{"compound": "4H-SiC", "system": "complex formed by the nitrogen interstitial and the nitrogen interstitial, 4H polytype, charge -2, Cs symmetry, local vibrational mode: the 4th highest of 6 found about its light atoms, mostly of atoms other than the defect's N and N", "method": "r²SCAN", "remark": "further local modes may be missing", "squared amplitude of the normalized mass-weighted eigenvector on a C atom 1.44 Å from the defect N": 0.65, "fraction of the mode's kinetic energy on a nearby Si atom (larger contribution of 2 such atoms)": 0.08, "normalised kinetic energy distribution (KED) weight of the Si atom contributing less to the mode out of 2 nearby": 0.07, "fraction of the mode's kinetic energy on the other of the two defect N atoms": 0.06, "fraction of the mode's kinetic energy on a nearby C atom": 0.03}
{"compound": "diamond cubic Si", "space_group": "Fd-3m", "system": "C on Si's site next to interstitial N, charge +1, Cs symmetry, local vibrational mode: the 5th highest of 5", "method": "r²SCAN", "fraction of the mode's kinetic energy localized on the defect's C atom": 0.72, "fraction of the mode's kinetic energy on a Si atom 2.02 Å from the defect's C atom (larger fraction of 2 such atoms)": 0.09, "mode KE fraction on one Si at 2.02 Å from defect C (lower of 2 values)": 0.08, "squared amplitude of the normalized mass-weighted eigenvector on a Si atom 2.05 Å from the defect C": 0.04, "tilt of the defect C atom's oscillation direction away from ⟨110⟩ [°]": 1}
{"compound": "α-quartz SiO2", "space_group": "P3221", "system": "C on Si's site next to F on O's site, charge 0, C1 symmetry, local vibrational mode: the 3rd highest of 4, in a phonon gap", "method": "r²SCAN", "remark": "may lie within the host's longitudinal optical band", "mode kinetic energy fraction on O at 1.38 Å from the defect's C": 0.38, "fraction of the mode's kinetic energy on a nearby Si atom (larger contribution of 2 such atoms)": 0.25, "fraction of the mode's kinetic energy localized on the defect's C atom": 0.11, "normalised kinetic energy distribution (KED) weight of the Si atom contributing less to the mode out of 2 nearby": 0.07, "mode kinetic energy fraction on O at 1.35 Å from the defect's C": 0.06, "mode kinetic energy fraction on O at 1.37 Å from the defect's C": 0.06}
{"compound": "monoclinic HfO2", "system": "complex formed by a missing oxygen atom and the hydrogen interstitial, charge -2, at a 4-fold site of O, C1 symmetry, local vibrational mode: the 3rd highest of 3", "method": "r²SCAN", "remark": "may lie within the host's longitudinal optical band", "fraction of the mode's kinetic energy localized on the defect's H atom": 0.74, "mode kinetic energy fraction on O at 2.23 Å from the defect's H": 0.15, "mode kinetic energy fraction on O at 2.39 Å from the defect's H": 0.04}
{"compound": "beta-Si3N4", "space_group": "P63/m", "system": "C on Si's site next to a vacancy of N, charge +3, Cs symmetry, local vibrational mode: the highest of 2, mainly a stretch of N-C", "method": "r²SCAN", "fraction of the mode's kinetic energy localized on the defect's C atom": 0.63, "mode kinetic energy fraction on N at 1.38 Å from the defect's C": 0.22, "fractional contribution to the mode's kinetic energy from the larger contributor of 2 nitrogen atoms 1.40 Å from the defect's carbon": 0.03, "mode kinetic energy fraction on N at 1.40 Å from the defect C atom (lower value of 2 such neighbors)": 0.03, "angle between the c axis and the displacement of the defect C atom [°]": 89}